crystal, space group, system, functional, remark, result
rhodonite (MnSiO3), -, -, r²SCAN+U and HSE06, -, position of the strongest infrared absorption band 915 cm⁻¹; IR intensity of the most intense mode 357 km/mol; sum of infrared (IR) band intensities 3490 km/mol; highest LO frequency of the IR-active modes 1152 cm⁻¹
CuPdF4, P21/c, -, r²SCAN+rVV10, -, formation energy relative to the convex hull 67 meV per atom; energy of cohesion 3.60 eV/atom; crystal density 5.38 g/cm3
KInP2S7, C2, S 2p3/2 photoelectron line, HSE06, -, VBM-referenced binding energy (BE) 160.45 eV
Zn3BeS4, R3m, -, r²SCAN, -, position of the strongest Raman peak 357 cm⁻¹; percentage share of the strongest Raman line in the spectrum's area 35; Raman scattering efficiency of the most intense mode 58 ×10⁻⁹ per cm per sr; differential Raman cross section per unit volume summed over all lines 170 ×10⁻⁹ per cm per sr; mean ε∞ 5.30
SiTe, Cmc21, -, HSE06, -, clamped-ion dielectric permittivity ε(∞) 9.71; optical refractive index 3.12; Δn 0.466; electronic zero-frequency reflectivity R(0) 0.264; electronic dipole polarizability 10.2 Å³ per formula unit
CsNbB2O6, Pmn21, -, r²SCAN, -, formation energy relative to the convex hull 0.0 meV per atom; energy of cohesion 6.37 eV/atom; crystal density 3.86 g/cm3
CrTiVSe4, Cm, at 600 kelvin, r²SCAN, -, κL 3.0 W/m·K; phonon thermal conductivity of the isotopically pure crystal 3.0 W/m·K; lattice thermal conductivity of a polycrystal with 100 nm grains 2.4 W/m·K; phononic thermal diffusivity 1.5 mm²/s; heat capacity at constant volume (Cv) 2.04 MJ/(m³ K); Cv-weighted anharmonic phonon linewidth as % of frequency 2.1
farringtonite-type Co3(PO4)2, -, at 600 kelvin, r²SCAN+U, -, cubic-to-harmonic force ratio in percent at classical thermal displacements 19; four-phonon scattering as a percentage of all scattering of heat-carrying phonons 20; percentage of κ_lat carried by phonon coherences 26
CuCdVO4, Cmcm, -, r²SCAN, -, √⟨u²⟩ per Cartesian component for Cu at 298 K 0.160 Å; √⟨u²⟩ per Cartesian component for Cd at 298 K 0.091 Å; √⟨u²⟩ per Cartesian component for V at 298 K 0.077 Å; √⟨u²⟩ per Cartesian component for O at 298 K 0.105 Å
CsMn(CN)3, Fm-3m, -, r²SCAN+U and HSE06, -, clamped-ion dielectric permittivity ε(∞) 4.69; lattice contribution to the static dielectric constant 5.13; optical refractive index 2.17; Δn 0.142; electronic zero-frequency reflectivity R(0) 0.136; electronic dipole polarizability 16.9 Å³ per formula unit
delta-GaSe, P63mc, -, r²SCAN and r²SCAN+rVV10, -, max. EO coefficient rij 0.16 pm/V; maximum electro-optic figure of merit n³r 2.34 pm/V; largest electro-optic n³r normalised to the permittivity along the field 0.35 pm/V
ordered GeSe0.5S0.5, P21/m, -, r²SCAN and r²SCAN+rVV10, -, static k value 19
CaAu2(SO4)4, C2/m, holes, HSE06 with spin–orbit coupling, "The holes are so heavy that they may hop rather than move in bands, which the calculation assumes", thermoelectric power (TEP) at 300 K with doping of 1e+18 per cubic centimetre 776 μV/K; thermoelectric power (TEP) at 300 K with doping of 1e+19 per cubic centimetre 578 μV/K; thermoelectric power (TEP) at 300 K with doping of 1e+20 per cubic centimetre 379 μV/K; thermoelectric power (TEP) at 300 K with doping of 1e+21 per cubic centimetre 173 μV/K
Ba2Sc2O5, Ima2, at 600 kelvin, r²SCAN, -, ω at 50% κph accumulation (100 nm grains) 55 cm⁻¹; ω at 90% κph accumulation (100 nm grains) 427 cm⁻¹
Ag2Ga2Te3S, C2, -, r²SCAN with spin–orbit coupling, "The undoped crystal's own electrons and holes change the coefficient by 10 μV/K or more up to 10¹⁸ per cm³ at 900 K, and the second set's often at heavier doping and lower temperature too. Those values hang on the gap, and on giving electrons and holes the same relaxation time. r2SCAN usually makes a gap too narrow. HSE06 gives these bands a gap of 1.32 eV", thermoelectric power of the undoped crystal at 600 K with density-of-states scattering -723 μV/K; thermoelectric power of the undoped crystal at 900 K with density-of-states scattering -482 μV/K
wurtzite GaN, P63mc, at 600 kelvin, r²SCAN, -, κL 100 W/m·K; phonon thermal conductivity of the isotopically pure crystal 120 W/m·K; lattice thermal conductivity of a polycrystal with 100 nm grains 42 W/m·K; phononic thermal diffusivity 31 mm²/s; heat capacity at constant volume (Cv) 3.29 MJ/(m³ K); Cv-weighted anharmonic phonon linewidth as % of frequency 0.44